Calculations on ordered Sn0.6Ge0.4 (Cm) with MVS yield an electronic density of states near the Fermi level (within about 0.4 eV) of 0.367 states/eV per atom.
With GGA-PBEsol, we obtain for MoTi3Si4 (Cmc2_1) an electronic density of states near the Fermi level (within about 0.4 eV) of 0.586 states/eV per atom.
With GGA-PBEsol, we obtain for V_Si^{0} (next to 1 Mo, 5 Si and 4 W) in ordered W0.75Mo0.25Ge0.5Si1.5 (Pm) (24-atom supercell) an electronic density of states near the Fermi level (within about 0.4 eV) of 0.373 states/eV per atom.
With vdW-DF3-opt1, we obtain for Fe_Ir in SnRhIrHf (I-4m2) (12.5% Fe substitution) (remark: doubtful: the average over energy may be far from the value at the Fermi level itself, and can even change the other way) an electronic density of states near the Fermi level (within about 0.4 eV) of 0.409 states/eV per atom.
Calculations on Ga3Na2KTe6 (C2/m) with r2SCAN meta-GGA yield an electronic density of states near the Fermi level (within about 0.4 eV) of 0.271 states/eV per atom.
With HSE06 hybrid DFT, we obtain for WMoNi2 (P4/mmm) an electronic density of states near the Fermi level (within about 0.4 eV) of 0.653 states/eV per atom.
Calculations on V_Rh^{0} in RhRuBa2Ge2 (P-4m2) (24-atom supercell) with vdW-DF2 yield an electronic density of states near the Fermi level (within about 0.4 eV) of 0.671 states/eV per atom.
With HSE06 hybrid DFT, we obtain for Vac_V^{0} (site 1 of 3) in Rh4RuV3 (Amm2) (32-atom supercell) an electronic density of states near the Fermi level (within about 0.4 eV) of 0.510 states/eV per atom, a spin polarization near EF of 18.04 %, a net magnetic moment of the simulation cell (spin only) of 12.26 μB and a maximum local spin moment of 1.937 μB.
Calculations on Cl_Te in RhY6Te2 (P31m) (substitution level 1/6) with HSE06 hybrid DFT (remark: doubtful: the cells may differ in a second way, such as a distortion that only some of them made, so their differences needn't come from the stated change) yield an electronic density of states near the Fermi level (within about 0.4 eV) of 0.684 states/eV per atom.
With GGA-PBEsol, we obtain for Ta_Hf (next to 6 C) in ZrHfCN (P3m1) (substitution level 1/8) an electronic density of states near the Fermi level (within about 0.4 eV) of 0.264 states/eV per atom.
With optPBE-vdW, we obtain for Si_Ga (4-fold site) in Ga3ZnAu4Ba2 (C222) (substitution level 1/9) an electronic density of states near the Fermi level (within about 0.4 eV) of 0.497 states/eV per atom.
Calculations on V_La^{0} in Mn2LaSr2O7 (I4mm) (48-atom supercell) with HSE06 hybrid DFT yield an electronic density of states near the Fermi level (within about 0.4 eV) of 0.048 states/eV per atom, a spin polarization near EF of 100 %, a net magnetic moment of the simulation cell (spin only) of 25 μB and a maximum local spin moment of 2.989 μB.
With r2SCAN+rVV10, we obtain for Br_Te (site 5 of 10) in WTa4Te10 (Cm) (substitution level 1/30) an electronic density of states near the Fermi level (within about 0.4 eV) of 0.553 states/eV per atom.
With BEEF-vdW, we obtain for a neutral Ti vacancy in TiMo7 (R-3m) (32-atom cell) an electronic density of states near the Fermi level (within about 0.4 eV) of 0.693 states/eV per atom.
Calculations on Li_Sn in hexagonal SnMn3 (P6_3/mmc) (substitution level 1/6) with GGA-PBEsol yield an electronic density of states near the Fermi level (within about 0.4 eV) of 1.321 states/eV per atom, a spin polarization near EF of 38.15 % and a maximum local spin moment of 1.720 μB.
Calculations on Au_Ni in Pb3NiY5 (P6_3/mcm) (substitution level 1/4) with optB86b-vdW yield an electronic density of states near the Fermi level (within about 0.4 eV) of 0.777 states/eV per atom.
Calculations on Fe_Mo (next to 4 Se and 2 Te) in MoTaSe3Te (Pmm2) (25% Fe substitution) with rVV10 yield an electronic density of states near the Fermi level (within about 0.4 eV) of 0.537 states/eV per atom.
Calculations on Lu_V (12-fold site) in V5Se4 (I4/m) (substitution level 1/15) with HISS (remark: doubtful: the cells may be in different spin or electronic states, so their differences needn't come from the stated change) yield an electronic density of states near the Fermi level (within about 0.4 eV) of 0.367 states/eV per atom.
Calculations on Au substituting for Rh in RhCo3 (Pm-3m) (1 in 8) with HSE06 hybrid DFT yield an electronic density of states near the Fermi level (within about 0.4 eV) of 0.393 states/eV per atom, a spin polarization near EF of -60.14 % and a maximum local spin moment of 2.175 μB.
Calculations on HfZrNb4Al8 (P4/mmm) with GGA-PBEsol yield an electronic density of states near the Fermi level (within about 0.4 eV) of 0.437 states/eV per atom and a mixing enthalpy with respect to I4/mmm ZrNb2Al4 and I4/mmm HfNb2Al4 of -0.093 meV/atom.
Calculations on Lu_Sn in Cr3Si-type SnMo3 (substitution level 1/8) with MS-B86bl yield an electronic density of states near the Fermi level (within about 0.4 eV) of 0.574 states/eV per atom.
With GGA-PBEsol, we obtain for a neutral Co-on-Ru antisite (8-fold site) in Ru2CoNi2Al3 (R3m) (32-atom cell) an electronic density of states near the Fermi level (within about 0.4 eV) of 0.785 states/eV per atom, a spin polarization near EF of -42.28 %, a net magnetic moment of the simulation cell (spin only) of 10.24 μB and a maximum local spin moment of 1.668 μB.
Calculations on N_i^{0} in Zn8CuHf3 (Cm) (36-atom supercell) with r2SCAN+SOC yield an electronic density of states near the Fermi level (within about 0.4 eV) of 0.486 states/eV per atom.
Calculations on Mo3BaTe3 (P6_3/m) with optB88-vdW yield an electronic density of states near the Fermi level (within about 0.4 eV) of 0.636 states/eV per atom.